Computed values

HgInPSe (R3m), holes
functional: HSE06 + spin-orbit coupling
highest power factor over relaxation time (300 K): 6.9 ×10¹⁰ W/(m K² s)
highest power factor over relaxation time (600 K): 25 ×10¹⁰ W/(m K² s)
highest power factor over relaxation time (900 K): 48 ×10¹⁰ W/(m K² s)